orthorhombic CaCu2SiSe3Te (space group Ama2, No. 40) by DFT (r2SCAN) (remark: doubtful: it includes the strain energy of another functional's geometry) => energy measured from that of the Cm ordering with an unlike-pair fraction of 54% 8.760 meV per atom
Zn2CdHg2Se2Te3 (space group P1), P1 order with 59% unlike pairs by r2SCAN0 (remark: doubtful: it includes the strain energy of another functional's geometry) => energy measured from that of the Cm ordering with an unlike-pair fraction of 54% 0.217 meV per atom
YSc2GaN4 (space group P1), P1 order with 50% unlike pairs by MACE-MPA-0 (machine-learned potential) => energy measured from that of the Cm ordering with an unlike-pair fraction of 54% 11.47 meV per atom